Computed values

Crystal  Space group  Method  Result
palladium silver arsenide Pd5AgAs  P4/mmm, #123  r²SCAN  imaginary dielectric function ε2 (interband only) at 0.5 eV 42; imaginary dielectric function ε2 (interband only) at 0.75 eV 37; imaginary dielectric function ε2 (interband only) at 1 eV 39; imaginary dielectric function ε2 (interband only) at 1.25 eV 33; imaginary dielectric function ε2 (interband only) at 1.5 eV 23; imaginary dielectric function ε2 (interband only) at 2 eV 16
Ti-Pd-Cu-Al compound Ti2PdCu3Al2  P-4m2, #115  r²SCAN  imaginary dielectric function ε2 (interband only) at 3 eV 11; imaginary dielectric function ε2 (interband only) at 5 eV 14
Tm-Rh-Sn compound TmRhSn  P-62m, #189  r²SCAN  imaginary dielectric function ε2 (interband only) at 3 eV 15; imaginary dielectric function ε2 (interband only) at 5 eV 9.5
Ca-Ni-Zn compound CaNi5Zn7  Imm2, #44  r²SCAN  imaginary dielectric function ε2 (interband only) at 3 eV 14; imaginary dielectric function ε2 (interband only) at 5 eV 4.1
Y2PdZn3Al4  P-4m2  r²SCAN  imaginary dielectric function ε2 (interband only) at 3 eV 14; imaginary dielectric function ε2 (interband only) at 5 eV 7.5
SrSeBr  Cmce, #64  r2SCAN+rVV10  imaginary dielectric function ε2 (interband only) at 0.5 eV 0.04; imaginary dielectric function ε2 (interband only) at 0.75 eV 0.26; imaginary dielectric function ε2 (interband only) at 1 eV 1.3; imaginary dielectric function ε2 (interband only) at 1.25 eV 1.0; imaginary dielectric function ε2 (interband only) at 1.5 eV 0.66; imaginary dielectric function ε2 (interband only) at 2 eV 0.32
Y-Mg compound Y4Mg  R-3m, #166  r²SCAN  imaginary dielectric function ε2 (interband only) at 0.5 eV 49; imaginary dielectric function ε2 (interband only) at 0.75 eV 33; imaginary dielectric function ε2 (interband only) at 1 eV 30; imaginary dielectric function ε2 (interband only) at 1.25 eV 29; imaginary dielectric function ε2 (interband only) at 1.5 eV 23; imaginary dielectric function ε2 (interband only) at 2 eV 18
LaMg2Au4Zn  R-3m  r²SCAN  imaginary dielectric function ε2 (interband only) at 0.5 eV 65; imaginary dielectric function ε2 (interband only) at 0.75 eV 42; imaginary dielectric function ε2 (interband only) at 1 eV 32; imaginary dielectric function ε2 (interband only) at 1.25 eV 35; imaginary dielectric function ε2 (interband only) at 1.5 eV 34; imaginary dielectric function ε2 (interband only) at 2 eV 19